Computed values

- Si2CN4 (Aea2), interstitial Ru: DD-RSH-CAM (remark: a lower state may be missing; less sure for a partly filled d or f shell; this method missed its lab check) transition level above valence band (+2/+1) 2.61 eV, transition level below conduction band (+2/+1) 4.85 eV, transition level above valence band (+1/0) 4.10 eV, transition level below conduction band (+1/0) 3.36 eV, transition level above valence band (0/-1) 4.61 eV, transition level below conduction band (0/-1) 2.85 eV
- Al8SbAs7 (F-43m), Rh on Al's site, an ordered alloy, on the 16e site with 3 As + 1 Sb neighbours at a mean 2.49 Å: HSE06 (remark: less sure for a partly filled d or f shell) transition level above valence band (+1/0) 0.46 eV, transition level below conduction band (+1/0) 1.21 eV, transition level above valence band (0/-1) 1.13 eV, transition level below conduction band (0/-1) 0.54 eV
- rutile tin dioxide (P42/mnm, #136), Y(Sn) center, net spin 1 μB at charge 0 and 0 μB at charge -1: HSE06 transition level above valence band (0/-1) 0.54 eV, transition level below conduction band (0/-1) 2.32 eV
- bixbyite indium oxide, Rh(In) center, on the In site with 6 O neighbours at a mean 2.18 Å, net spin 2 μB at charge +2 and 1 μB at charge +1: DD-r2SCAN (remark: the host itself traps this carrier about as well) transition level above valence band (+2/+1) 0.84 eV, transition level below conduction band (+2/+1) 2.68 eV
- monoclinic hafnium oxide (P21/c, #14), Ni(i) center, in its lowest form at each charge: HSE06 (remark: not checked against measurements) transition level above valence band (+2/+1) 2.70 eV, pressure coefficient of the transition level's height above the valence band (+2/+1) 0 meV/GPa, pressure coefficient of the transition level's depth below the conduction band (+2/+1) 1 meV/GPa
- ordered inverse spinel zinc orthostannate (P4122, #91), B(Sn) center: DD-RSH-CAM (remark: the host's gap may be too wide; this method missed its lab check) transition level above valence band (+2/0) 2.00 eV, transition level below conduction band (+2/0) 2.78 eV, transition level above valence band (0/-1) 2.60 eV, transition level below conduction band (0/-1) 2.18 eV
- added Ag atom in a-InGaZnO4, mean over cells' lowest sites: HSE06 on r2SCAN geometries (remark: not checked against measurements; a learned potential made the glass) transition level above valence band (+2/+1) 0.96 eV
- 3C-gallium phosphide, Nb(Ga) center, in its lowest form at each charge: HSE06 (remark: the spin is unsure; not checked against measurements) transition level above valence band (0/-1) 2.14 eV, pressure coefficient of the transition level's height above the valence band (0/-1) -8 meV/GPa, pressure coefficient of the transition level's depth below the conduction band (0/-1) -12 meV/GPa
- ordered Mg0.5Zn0.5Se (P-4m2, #115), As(Se) center, an ordered alloy: DD-RSH-CAM (remark: this method missed its lab check) transition level above valence band (0/-1) 1.63 eV, transition level below conduction band (0/-1) 2.12 eV
- HfZrO4 (Pc), Sc on Hf's site next to Y on Hf's site, an ordered alloy, in its lowest form at each charge: DD-r2SCAN (remark: the pair may not be bound; its two charges lie on unlike sites or axes; not checked against measurements) transition level above valence band (0/-2) 1.24 eV, pressure coefficient of the transition level's height above the valence band (0/-2) -11 meV/GPa, pressure coefficient of the transition level's depth below the conduction band (0/-2) 25 meV/GPa
- wurtzite zinc oxide (P63mc, #186), Se(O) center, net spin 1 μB at charge +1 and 0 μB at charge 0: HSE06 transition level above valence band (+1/0) 0.31 eV, transition level below conduction band (+1/0) 2.23 eV
- 4H-silicon carbide, (Be(Si)–B(Si)) defect complex, in its lowest form at each charge: DD-r2SCAN (remark: the pair may not be bound; not checked against measurements) transition level above valence band (-1/-2) 1.30 eV, pressure coefficient of the transition level's height above the valence band (-1/-2) -1 meV/GPa, pressure coefficient of the transition level's depth below the conduction band (-1/-2) 4 meV/GPa
- diamond cubic silicon, (Zn(Si)–N(Si)) defect complex, net spin 1 μB at charge 0 and 0 μB at charge -1: DD-r2SCAN transition level above valence band (0/-1) 0.23 eV, transition level below conduction band (0/-1) 0.92 eV
- cubic yttrium oxide (Ia-3, #206), Sb(Y) center, on the Y site with 6 O neighbours at a mean 2.28 Å, net spin 0 μB at charge 0 and 1 μB at charge -1, in a metastable form at charge -1: r2SCAN (remark: one charge is never the lowest (negative U); this method missed its lab check) transition level above valence band (0/-1) 4.08 eV, transition level below conduction band (0/-1) 0.59 eV
- diamond (carbon), Pt(C) center, in its lowest form at each charge: HSE06 (remark: the spin is unsure) transition level above valence band (+1/0) 2.43 eV, pressure coefficient of the transition level's height above the valence band (+1/0) 3 meV/GPa, pressure coefficient of the transition level's depth below the conduction band (+1/0) 2 meV/GPa
- alpha-quartz SiO2 (P3221), Tc on Si's site, net spin 4 μB at charge -1 and 3 μB at charge -2: DD-r2SCAN transition level above valence band (-1/-2) 9.01 eV, transition level below conduction band (-1/-2) 1.57 eV
- MgZn7Se8 (F-43m), Ti on Zn's site, an ordered alloy, on the 4b site with 4 Se neighbours at a mean 2.47 Å: HSE06 (remark: less sure for a partly filled d or f shell; the host's gap may be too narrow; this method missed its lab check) transition level above valence band (+2/+1) 0.35 eV, transition level below conduction band (+2/+1) 2.15 eV, transition level above valence band (+1/0) 1.42 eV, transition level below conduction band (+1/0) 1.08 eV
- BiSbTe3 (P2/m, #10), Cr(i) center, an ordered alloy: r2SCAN+rVV10 with HSE06 band edges (remark: an unsure finite-size correction; a lower state may be missing; spin-orbit coupling matters here, and is left out; less sure for a partly filled d or f shell; a charge may not be stable; this method missed its lab check) transition level above valence band (+2/+1) 0.24 eV, transition level below conduction band (+2/+1) 0.37 eV
- α-alumina, Si(Al) center, net spin 1 μB at charge 0 and 0 μB at charge -1, in a metastable form at charge -1: r2SCAN (remark: one charge is never the lowest (negative U); this method missed its lab check) transition level above valence band (0/-1) 6.23 eV, transition level below conduction band (0/-1) 0.92 eV
- ordered Mg0.75Cd0.25Te (P-43m, #215), Nb(Cd) center, an ordered alloy: DD-RSH-CAM (remark: spin-orbit coupling matters here, and is left out; less sure for a partly filled d or f shell; a charge may not be stable) transition level above valence band (+2/+1) 0.29 eV, transition level below conduction band (+2/+1) 3.07 eV, transition level above valence band (0/-1) 3.27 eV, transition level below conduction band (0/-1) 0.09 eV
- HfSiO4 (I41/amd), K on Si's site: G0W0 from r2SCAN + r2SCAN relaxation energies (remark: a charge may not be stable; the host's gap may be too narrow; the carriers probably lie mostly on the host's atoms; not converged with the cell's size; not checked against measurements) transition level above valence band (+1/0) 2.98 eV, transition level above valence band (0/-1) 2.52 eV
- ordered Ga0.75Al0.25P (P-43m, #215), Ta(Al) center, an ordered alloy: DD-RSH-CAM (remark: spin-orbit coupling matters here, and is left out; less sure for a partly filled d or f shell) transition level above valence band (+2/+1) 0.49 eV, transition level below conduction band (+2/+1) 1.89 eV, transition level above valence band (+1/0) 1.01 eV, transition level below conduction band (+1/0) 1.36 eV
- monoclinic ZrO2 (P21/c), Se on O's site, on the 4e site with 3 Zr + 1 O neighbours at a mean 2.21 Å: HSE06 (remark: a charge may not be stable; the host's gap may be too narrow) transition level above valence band (0/-2) 5.26 eV, transition level below conduction band (0/-2) 0.03 eV
- β-gallium oxide (C2/m, #12), O(i) center, net spin 1 μB at charge -1 and 0 μB at charge -2, in a metastable form at charge -2: DD-r2SCAN (remark: one charge is never the lowest (negative U)) transition level above valence band (-1/-2) 3.83 eV, transition level below conduction band (-1/-2) 1.71 eV